Simulation summary

According to r2SCAN, tetragonal Na₂SrPaF₈ [I-4m2] has an average Bader charge of Na of 0.92 e, an average Bader charge of Sr of 1.72 e, an average Bader charge of Pa of 2.93 e and an average Bader charge of F of -0.81 e.
According to r2SCAN, Ti4Mo2C3P3 [C2/c] has a 3p orbital population per P atom (occupied states) of 3.7 and an occupied P 3p band center relative to the Fermi level of -3.93 eV.
At the r2SCAN level, tetragonal Sr₃Ca₁₂Mg [P4/mmm] shows a real part of the relative permittivity at 633 nm of -9.2 and an absorptive part ε2 of the complex permittivity for 633 nm light of 4.1.
At the r2SCAN level, Au7In2SnBi2 [C2/m] shows a plasma frequency ωp of 5.63 eV, a Fermi velocity vF (rms) of 8.35 ×10⁵ m/s, a bulk resistivity × electron mean free path of 13.9 ×10⁻¹⁶ Ω m², a min. plasma freq. of 3.24 eV, a Drude plasma energy (maximum over directions) of 6.76 eV and a product of bulk resistivity and mean free path (ρ0λ) along the optimal axis of 10.1 ×10⁻¹⁶ Ω m².